* orthorhombic LiBiOS in Pca21, No. 29: r²SCAN+rVV10 shifted to the HSE06 gap n(0) 3.36, ε∞ 11.3, refractive index at 589 nm 4.61, zero-frequency electronic birefringence Δn(0) 1.467, birefringence at 589 nm 3.033, direct absorption onset at α = 1 μm⁻¹ 1.41 eV
* trigonal Pb2SCl2 in P-3m1, No. 164: r²SCAN shifted to the HSE06 gap + SOC n(0) 2.63, ε∞ 6.90, refractive index at 589 nm 2.95, zero-frequency electronic birefringence Δn(0) 0.158, birefringence at 589 nm 0.240, direct absorption onset at α = 1 μm⁻¹ 1.94 eV
* orthorhombic POCl3 in Pnma, No. 62: r²SCAN+rVV10 shifted to the HSE06 gap n(0) 1.69, ε∞ 2.87, refractive index at 589 nm 1.71, zero-frequency electronic birefringence Δn(0) 0.051, birefringence at 589 nm 0.056, V-number 48
* orthorhombic C3H7CdCl2NO2 in Pna21, No. 33: r²SCAN+rVV10 shifted to the HSE06 gap n(0) 1.71, ε∞ 2.94, refractive index at 589 nm 1.74, zero-frequency electronic birefringence Δn(0) 0.075, birefringence at 589 nm 0.081, V-number 47